DFT results

| compound | case | theory | remark | solute segregation energy with respect to the most stable solute site in bulk Rh (negative for attraction) [eV] |
|---|---|---|---|---|
| fcc Rh bicrystal with an asymmetric 52.2° Σ75 boundary (3 4̄ 0)∥(2 1̄1 10) and interstitial O at the boundary | MLFF-screened site, rank 20 out of 164 counting from the most stable, areal solute concentration 0.92 atoms/nm² | GGA-PBEsol | not checked against measurements; the solute changed the boundary's structure | -1.51 |